{"formula": "hexagonal La2O3", "case": "Zn-on-La substitution, net spin 2 μB at charge +1 and 1 μB at charge 0", "xc": "DFT-HSE06", "remark": "the same atoms are lower as another defect; the host also self-traps holes; from an extrapolated curve; such barriers missed their lab check, and real ones can be far lower", "classical capture barrier from the configuration-coordinate curves (hole capture at charge 0) [eV]": 0.03, "Marcus capture barrier (hole capture at charge 0) [eV]": 0.04}
{"formula": "beta-Ga2O3", "case": "F-on-O substitution, charge +1, at a 3-fold site of O, Cs symmetry, atom: the defect's F, with 3 Ga as neighbours", "xc": "HSE06 at r²SCAN's lattice", "single-atom (Einstein) wavenumber (stiffest axis, with all other atoms held) [cm-1]": 402}
{"formula": "Si dangling bond (backed by two N and one O) with added F near the interface of Si4O5N2 on Si(001)", "case": "4.1 Å into the amorphous Si4O5N2 from interface 1", "xc": "DFT-r2SCAN", "remark": "one site in one model; the site was built around H, so may be tight; a lower structure may be missing; not checked against measurements", "passivation reaction energy (negative if exothermic) exchanging atoms with F2 molecules (Fermi level at mid-gap of Si) [eV]": -4.75, "passivation reaction energy (negative if exothermic) from HF, releasing 1/2 H2 (Fermi level at mid-gap of Si) [eV]": -1.93}
{"formula": "ring species CH2CH2CHCHCH adsorbed on HfSi(210) with Si as the outermost layer (b axis shortest, a axis longest)", "xc": "optB88-vdW//rev-vdW-DF2", "remark": "the same calculation in rev-vdW-DF2 missed its lab check", "formation energy (against CH4(g) and H2(g)) [eV]": 4.59}
{"formula": "a-InGaZnO4 obtained at a quenching rate of 3 K ps⁻¹", "case": "In atom (bonded to 5 O at 2.07 to 2.21 Å), defect-free, quenched sample 3", "xc": "r²SCAN with semicore states", "remark": "such values missed their lab check, which had only other elements; a learned potential made the glass", "quadrupole coupling C_Q of ¹¹⁵In [MHz]": 243}
{"formula": "the gas-phase dissociative electron attachment e⁻ + CoI(CO)2 → Co(CO)2 + I⁻", "xc": "CCSD(T)//ωB97X-D3(BJ)", "remark": "not checked against measurements", "thermochemical threshold energy at 0 K [eV]": -0.44}
{"formula": "the gas-phase oxidative addition IrH(CO)3 + HCl → IrH2Cl(CO)3", "xc": "PBE0-D3(BJ)//ωB97X-D3(BJ)", "remark": "the same calculation in ωB97M-V missed its lab check on activation energies", "activation enthalpy at 298 K (from separated reactants, singlet path) [kJ/mol]": 30.4}
{"formula": "amorphous In-Ga-Zn oxide (In:Ga:Zn = 1:1:2)", "case": "O atom (bonded to 2 Ga and 1 Zn; 3.12 Å from the defect) (the higher in shift of 2 such) at an O vacancy (charge +2; the missing O was bonded to 1 In and 2 Ga; nearest metals In at 2.2 Å, Ga at 3.0 Å, Ga at 3.0 Å, Zn at 3.1 Å and Ga at 3.4 Å)", "xc": "DFT-r2SCAN", "remark": "not checked against measurements; a learned potential made the glass; without the cell's charged background, about 0.2 eV higher per unit of positive charge; with the core hole its sign may differ", "initial-state O 1s binding-energy shift (relative to its element's mean in the defect-free film) [eV]": 0.41, "initial-state O 1s binding-energy shift (relative to the same atom without the defect) [eV]": 0.34}